First-principles data

orthorhombic Ni8Sn2Sb in Immm, (001) slab, 16.4 Å film
functional: rev-vdW-DF2
density of states within about 0.2 eV of the Fermi level: 0.738 states/eV per atom

L12 Fe3Ni in Pm-3m
functional: DFT (r2SCAN)
density of states within about 0.2 eV of the Fermi level: 0.958 states/eV per atom
mean Fermi velocity: 3.054 10⁵ m/s
spin polarisation near the Fermi level: -74.20 %
largest spin moment on one atom: 2.719 μB

tetragonal InAl8 in I4/mmm
functional: DFT (LDA)
density of states within about 0.2 eV of the Fermi level: 0.424 states/eV per atom

orthorhombic CaYIr2Ga in Imm2, (010) slab, 8.6 Å film
functional: DFT (LDA)
remark: doubtful
density of states within about 0.2 eV of the Fermi level: 0.500 states/eV per atom

SrAl in R-3m, (11-20) surface, 4.5 Å film
functional: hybrid DFT (HSE06)
density of states within about 0.2 eV of the Fermi level: 0.923 states/eV per atom

orthorhombic Co3Si in Pmmn
functional: PBEsol+SOC
density of states within about 0.2 eV of the Fermi level: 1.119 states/eV per atom
largest spin moment on one atom: 1.075 μB
largest orbital moment on one atom, in size: 0.043 μB

orthorhombic Pd2In in Pnma, (010) slab, 6.3 Å film
functional: MS-B86bl
density of states within about 0.2 eV of the Fermi level: 0.469 states/eV per atom

monoclinic Ru2Co2NiSi10 in C2/m, (100) slab, 9.1 Å film
functional: hybrid DFT (HSE06)
density of states within about 0.2 eV of the Fermi level: 0.279 states/eV per atom

orthorhombic PdZn5 in Amm2, (010) slab, 5.6 Å film
functional: DFT (r2SCAN)
remark: doubtful
density of states within about 0.2 eV of the Fermi level: 0.383 states/eV per atom

tetragonal ZrRhCuSi2 in I-4m2, (100) slab, 5.6 Å film
functional: r²SCAN+SOC
density of states within about 0.2 eV of the Fermi level: 0.864 states/eV per atom

Ca2Sn2AsP, slab cut parallel to the (110) plane, about 12 Å thick, with Ba for the outermost Ca
functional: HISS+SOC
density of states within about 0.2 eV of the Fermi level: 0.213 states/eV per atom

trigonal Au7Ag2 in P-31m
functional: DFT (LDA)
density of states within about 0.2 eV of the Fermi level: 0.259 states/eV per atom